DFT results

Calculations on substitutional P on the C site (site 1 of 6) in TiHf4NbC6 (titanium hafnium niobium carbide) (P3m1, no. 156) (1 out of 24) with r²SCAN-L (remark: doubtful) yield a density of electronic states g(E) within roughly 0.4 eV on either side of the Fermi level of 0.196 states/eV per atom.
Calculations on the Hf-Fe-Zn compound Hf2Fe2Zn (P4/mbm, no. 127) with GGA-PBEsol yield a density of electronic states g(E) within roughly 0.4 eV on either side of the Fermi level of 0.999 states/eV per atom, a spin polarization near the Fermi level of -3.38 % and a maximum spin magnetic moment on a single atom of 0.187 μB.